{"formula": "WC", "sg": "P-6m2", "case": "WC-type structure, in shear on (10-10) along [0001], other stresses relaxed", "xc": "DFT-PBEsol", "true (Cauchy) shear stress when sheared by 1.4% [GPa]": 4.49, "true (Cauchy) shear stress when sheared by 3.5% [GPa]": 11.1, "true (Cauchy) shear stress when sheared by 7% [GPa]": 21.5, "true (Cauchy) shear stress when sheared by 10.5% [GPa]": 30.1, "true (Cauchy) shear stress when sheared by 12.2% [GPa]": 33.0, "true (Cauchy) shear stress when sheared by 14% [GPa]": 34.6}
{"formula": "CuZn", "sg": "Pm-3m", "case": "in shear on (110) along [1-11], other stresses relaxed", "xc": "DFT-PBEsol", "remark": "so low a stress is rough, and there may be a later peak", "true (Cauchy) shear stress when sheared by 5.2% [GPa]": 0.48, "true (Cauchy) shear stress when sheared by 5.7% [GPa]": 0.45, "true (Cauchy) shear stress when sheared by 6.1% [GPa]": 0.43, "true (Cauchy) shear stress when sheared by 7% [GPa]": 0.35, "true (Cauchy) shear stress when sheared by 10.5% [GPa]": 0.01}
{"formula": "CoAl", "sg": "Pm-3m", "case": "under a constant hydrostatic tension of 2 GPa, in shear on (110) along [001], other stresses relaxed, stress and strain counted from the hydrostatic state", "xc": "RPBE", "true (Cauchy) shear stress when sheared by 21% [GPa]": 18.6, "true (Cauchy) shear stress when sheared by 24.5% [GPa]": 19.2, "true (Cauchy) shear stress when sheared by 28% [GPa]": 19.3, "true (Cauchy) shear stress when sheared by 31.5% [GPa]": 18.8}
{"formula": "Ni3Si", "sg": "Pm-3m", "case": "L12 structure, in shear on (111) along [11-2], other stresses relaxed", "xc": "RPBE", "remark": "past the first instability in r2SCAN", "true (Cauchy) shear stress when sheared by 7% [GPa]": 4.97, "true (Cauchy) shear stress when sheared by 10.5% [GPa]": 6.45, "true (Cauchy) shear stress when sheared by 14% [GPa]": 7.21, "true (Cauchy) shear stress when sheared by 15.9% [GPa]": 7.33, "true (Cauchy) shear stress when sheared by 17.5% [GPa]": 7.25, "true (Cauchy) shear stress when sheared by 19.2% [GPa]": 6.98}
{"formula": "Re", "sg": "P63/mmc", "case": "in shear on (0001) along [1-100], other stresses relaxed", "xc": "DFT-PBEsol", "remark": "in r2SCAN the structure is unstable, or nearly so, even before it's strained", "true (Cauchy) shear stress when sheared by 8.8% [GPa]": 11.7, "true (Cauchy) shear stress when sheared by 9.2% [GPa]": 11.5, "true (Cauchy) shear stress when sheared by 9.6% [GPa]": 10.9, "true (Cauchy) shear stress when sheared by 10.5% [GPa]": 9.94}
{"formula": "Si", "sg": "P63/mmc", "case": "hexagonal-diamond structure, in shear on (0001) along [1-100], other stresses relaxed", "xc": "DFT (r2SCAN)", "true (Cauchy) shear stress when sheared by 1.4% [GPa]": 0.76, "true (Cauchy) shear stress when sheared by 3.5% [GPa]": 1.89, "true (Cauchy) shear stress when sheared by 7% [GPa]": 3.76, "true (Cauchy) shear stress when sheared by 10.5% [GPa]": 5.56, "true (Cauchy) shear stress when sheared by 14% [GPa]": 7.22, "true (Cauchy) shear stress when sheared by 17.5% [GPa]": 8.62}
{"formula": "AlAs", "sg": "F-43m", "case": "in shear on (110) along [1-10], other stresses relaxed", "xc": "RPBE", "true (Cauchy) shear stress when sheared by 1.4% [GPa]": 0.39, "true (Cauchy) shear stress when sheared by 3.5% [GPa]": 0.97, "true (Cauchy) shear stress when sheared by 7% [GPa]": 1.90, "true (Cauchy) shear stress when sheared by 10.5% [GPa]": 2.78, "true (Cauchy) shear stress when sheared by 14% [GPa]": 3.57, "true (Cauchy) shear stress when sheared by 17.5% [GPa]": 4.29}
{"formula": "AlN", "sg": "P63mc", "case": "ordered alloy formed by replacing 1 out of every 8 Al atoms with B, wurtzite structure, neutral Al7BN8 cell of symmetry P3m1, in shear on (10-10) along [-12-10], other stresses relaxed", "xc": "DFT (r2SCAN)", "remark": "the structure may change to another form before the highest stress", "true (Cauchy) shear stress when sheared by 16.5% [GPa]": 15.0, "true (Cauchy) shear stress when sheared by 20% [GPa]": 16.2, "true (Cauchy) shear stress when sheared by 23.5% [GPa]": 15.8}
{"formula": "ZrAl3", "sg": "I4/mmm", "case": "D023 structure, in shear on (010) along [100], other stresses relaxed", "xc": "RPBE", "true (Cauchy) shear stress when sheared by 1.4% [GPa]": 1.36, "true (Cauchy) shear stress when sheared by 3.5% [GPa]": 3.38, "true (Cauchy) shear stress when sheared by 7% [GPa]": 6.60, "true (Cauchy) shear stress when sheared by 10.5% [GPa]": 9.42, "true (Cauchy) shear stress when sheared by 14% [GPa]": 11.8, "true (Cauchy) shear stress when sheared by 17.5% [GPa]": 13.5}
{"formula": "GaSb", "sg": "F-43m", "case": "in shear on (001) along [100], other stresses relaxed", "xc": "RPBE", "true (Cauchy) shear stress when sheared by 1.4% [GPa]": 0.48, "true (Cauchy) shear stress when sheared by 3.5% [GPa]": 1.22, "true (Cauchy) shear stress when sheared by 7% [GPa]": 2.37, "true (Cauchy) shear stress when sheared by 10.5% [GPa]": 3.49, "true (Cauchy) shear stress when sheared by 14% [GPa]": 4.45, "true (Cauchy) shear stress when sheared by 17.5% [GPa]": 5.24}
{"formula": "CoSi2", "sg": "Fm-3m", "case": "fluorite-type structure, under a constant hydrostatic tension of 2 GPa, in shear on (001) along [110], other stresses relaxed, stress and strain counted from the hydrostatic state", "xc": "DFT (r2SCAN)", "remark": "the structure may change to another form before the highest stress; past the first instability in r2SCAN", "true (Cauchy) shear stress when sheared by 14.9% [GPa]": 10.3, "true (Cauchy) shear stress when sheared by 15.8% [GPa]": 10.4, "true (Cauchy) shear stress when sheared by 17.5% [GPa]": 12.2, "true (Cauchy) shear stress when sheared by 21% [GPa]": 16.2, "true (Cauchy) shear stress when sheared by 24.5% [GPa]": 19.9, "true (Cauchy) shear stress when sheared by 28% [GPa]": 23.2}
{"formula": "NbAl3", "sg": "I4/mmm", "case": "D022 structure, in shear on (110) along [1-11], other stresses relaxed", "xc": "DFT (r2SCAN)", "true (Cauchy) shear stress when sheared by 1.4% [GPa]": 1.46, "true (Cauchy) shear stress when sheared by 3.5% [GPa]": 3.63, "true (Cauchy) shear stress when sheared by 7% [GPa]": 7.12, "true (Cauchy) shear stress when sheared by 10.5% [GPa]": 10.4, "true (Cauchy) shear stress when sheared by 14% [GPa]": 13.2, "true (Cauchy) shear stress when sheared by 17.5% [GPa]": 15.2}
{"formula": "AuSn", "sg": "P63/mmc", "case": "NiAs-type structure, in shear on (0001) along [2-1-10], other stresses relaxed", "xc": "DFT (r2SCAN)", "true (Cauchy) shear stress when sheared by 1.4% [GPa]": 0.39, "true (Cauchy) shear stress when sheared by 3.5% [GPa]": 0.94, "true (Cauchy) shear stress when sheared by 7% [GPa]": 1.77, "true (Cauchy) shear stress when sheared by 10.5% [GPa]": 2.57, "true (Cauchy) shear stress when sheared by 14% [GPa]": 3.22}
{"formula": "CdSe", "sg": "F-43m", "case": "in shear on (111) along [1-10], other stresses relaxed", "xc": "DFT (r2SCAN)", "true (Cauchy) shear stress when sheared by 1.4% [GPa]": 0.15, "true (Cauchy) shear stress when sheared by 3.5% [GPa]": 0.38, "true (Cauchy) shear stress when sheared by 7% [GPa]": 0.74, "true (Cauchy) shear stress when sheared by 10.5% [GPa]": 1.06, "true (Cauchy) shear stress when sheared by 14% [GPa]": 1.33, "true (Cauchy) shear stress when sheared by 17.5% [GPa]": 1.56}
{"formula": "NbN", "sg": "Fm-3m", "case": "in shear on (001) along [100], other stresses relaxed", "xc": "DFT-PBEsol", "remark": "in r2SCAN the structure is unstable, or nearly so, even before it's strained", "true (Cauchy) shear stress when sheared by 1.4% [GPa]": 1.00, "true (Cauchy) shear stress when sheared by 3.5% [GPa]": 2.81, "true (Cauchy) shear stress when sheared by 7% [GPa]": 5.75, "true (Cauchy) shear stress when sheared by 8.8% [GPa]": 6.83, "true (Cauchy) shear stress when sheared by 10.5% [GPa]": 7.80, "true (Cauchy) shear stress when sheared by 11.4% [GPa]": 8.02}
{"formula": "PtAl2", "sg": "Fm-3m", "case": "fluorite-type structure, in shear on (111) along [11-2], other stresses relaxed", "xc": "DFT (r2SCAN)", "remark": "past the first instability in r2SCAN", "true (Cauchy) shear stress when sheared by 35% [GPa]": 12.7}